Calculated properties

- LaNi₆Si₄ (P6̄m2), point defect Bi_Si (9-fold site), substitution level 1/12: r2SCAN+rVV10 electronic density of states near the Fermi level (within about 0.4 eV) 0.555 states/eV per atom
- HPbSeBr (C2/m), point defect Te_Br, substitution level 1/6: r2SCAN+rVV10 cell parameter a 11.67 Å, b lattice parameter 4.295 Å, cell length c 9.315 Å, mean distance between the dopant and its 3 nearest neighbours 3.119 Å, relative change in mean atomic volume 1.363 %
- JBW zeolite SiO₂, point defect V_O× (site 1 of 4), 36-atom cell, Si-rich growth conditions: HSE06 hybrid DFT formation enthalpy 1.66 eV
- CdGa₂Se₂Te₂ (P1), point defect Fᵢ×, 35-atom host supercell, chemical potentials taken from the elemental phases: SevenNet-0 (machine-learned potential) formation enthalpy -2.17 eV
- fluorite UO₂, point defect H_O, substitution level 1/16: HSE06 hybrid DFT (remark: doubtful: the cells may be in different spin or electronic states, so their differences needn't come from the stated change) electronic density of states near the Fermi level (within about 0.4 eV) 0.168 states/eV per atom, spin polarization near EF 97.20 %
- Hf₂Si (I4/mcm): N12 electronic density of states near the Fermi level (within about 0.4 eV) 0.510 states/eV per atom
- Nb14VSn (P4/mmm), Mo substituting for Nb (site 3 of 5), 1 in 28: DFT (PBEsol) substitution energy E_sub -0.09 eV
- (010) BaNiF₄ surface (Cmc2₁), 7.2 Å thick film: PET-OMat-S (machine-learned potential) γ_surf 0.29 J m⁻²
- Nb3WVC5 (R3m), neutral C vacancy (site 5 of 5), 40-atom cell, from the pure elements: r2SCAN meta-GGA (remark: doubtful) formation enthalpy -0.50 eV
- PbPdO2 (Imma), neutral Pb-on-Pd antisite, 32-atom cell, from the pure elements: r2SCAN meta-GGA formation enthalpy 0.42 eV
- BiSb₅SeTe₈ (Cm): rVV10 (remark: doubtful: the gap is so narrow that the bands may be crossed or inverted) calculated Eg (direct) 0.091 eV
- HfVS₂Te₂ (P2/m): rVV10 electronic density of states near the Fermi level (within about 0.4 eV) 0.633 states/eV per atom, spin polarization near EF 62.47 %, maximum local spin moment 1.316 Bohr magnetons
- Sc2CuSe (P21/m), Te substituting for Se, 1 in 8: HSE06 hybrid DFT electronic density of states near the Fermi level (within about 0.4 eV) 0.474 states/eV per atom
- Rb₂MnCl₅Br (I4mm): r2SCAN meta-GGA cell parameter a 7.094 Å, cell length c 9.925 Å
- Fr₃As (P6₃/mmc), point defect Oᵢ×, 24-atom supercell: r2SCAN meta-GGA electronic density of states near the Fermi level (within about 0.4 eV) 1.091 states/eV per atom
- Mg₂PtPd₃ (Cmmm), point defect V_Pd× (next to 4 Mg, 4 Pd and 4 Pt), 36-atom host supercell, chemical potentials taken from the elemental phases: r2SCAN+D3(BJ)-ATM (remark: doubtful: it includes the strain energy of another functional's geometry) formation enthalpy 1.58 eV
- V3NiPt (Cmcm): optB88-vdW (remark: doubtful: it includes the strain energy of another functional's geometry) formation enthalpy -0.33 eV/atom
- CdInPS (R3m), (11-20) surface, 8.3 Å film: HSE06 hybrid DFT average nearest-neighbor distance ⟨dNN⟩ 2.501 Å, geometric slab thickness excluding atomic radii 6.829 Å, minimum interatomic distance 2.458 Å
- (112̄0) BaAgZn₂ surface (R3m), 6.7 Å thick film: r2SCAN+SOC vacuum work function 2.34 eV
- (0001) VNi₃ surface (P6₃/mmc), 8.2 Å thick film: DFT (PBEsol) electronic density of states near the Fermi level (within about 0.2 eV) 0.910 states/eV per atom
- RuRh₂Pt (I4̄m2), point defect Rh_Ru×, 32-atom host supercell, chemical potentials taken from the elemental phases: HSE06 hybrid DFT (remark: doubtful: it includes the strain energy of another functional's geometry) formation enthalpy -0.21 eV
- In₄BiTe₃ (I4/mmm), point defect Te_Bi×, 32-atom supercell: MS-PBEl electronic density of states near the Fermi level (within about 0.4 eV) 0.377 states/eV per atom
- Rb₂WF₄Cl₂ (C2/m), point defect I_Cl, substitution level 1/8: DFT (PBEsol) electronic density of states near the Fermi level (within about 0.4 eV) 0.740 states/eV per atom
- MgNi₆As₃P (P6̄m2): PBEsol+DMFT maximum long-time d-shell magnetic moment in the paramagnetic phase 0.073 Bohr magnetons, highest instantaneous on-site magnetic moment of the d electrons 1.003 Bohr magnetons, quasiparticle mass enhancement 1/Z 1.271
- Au₃SnSb₂ (I4/mmm): vdW-DF2 (remark: doubtful: it includes the strain energy of another functional's geometry) formation enthalpy 0.03 eV/atom
- Hf₄Te₇S (P3m1): PET-MAD-S 1.6 (machine-learned potential) (remark: doubtful: it includes the strain energy of another functional's geometry) energy of mixing ΔE_mix (reference states: HfS₂ and HfTe₂, both in space group P3̄m1) 6.805 meV/atom
- Pt₃Ag₅ (P4/mmm): PET-OMAD-S (machine-learned potential) C44 55.20 GPa, VRH Poisson's ratio 0.365, speed of sound (longitudinal, polycrystalline) 3.796 km/s, S-wave velocity of the polycrystalline material 1.749 km/s, Debye temperature (elastic) 233.1 K
- PdCu5 (Cmmm), (100) surface, 5.5 Å film: DFT (PBEsol) vacuum work function 4.85 eV
- MgCuPI (Pmm2), point defect Te_P, doped with 25% tellurium: r2SCAN meta-GGA cell parameter a 3.817 Å, b lattice parameter 4.375 Å, cell length c 6.464 Å, mean distance between the dopant and its 4 nearest neighbours 2.683 Å, relative change in mean atomic volume 4.616 %
- Zr₂VN₂ (C2/m): r2SCAN meta-GGA cell parameter a 10.05 Å, b lattice parameter 4.644 Å, cell length c 6.147 Å, D_calc 6.721 g cm⁻³, average nearest-neighbor distance ⟨dNN⟩ 2.076 Å, β (conventional cell) 115.7 degrees
- (110) PtPd₈As₂ surface (C2/m), 7.7 Å thick film: HSE06 hybrid DFT (remark: doubtful: it includes the strain energy of another functional's geometry) γ_surf 1.28 J m⁻²
- paratellurite (TeO₂), point defect Mo_Te, doped with 12.5% molybdenum: DFT (PBEsol) net magnetic moment of the simulation cell (spin only) 2 Bohr magnetons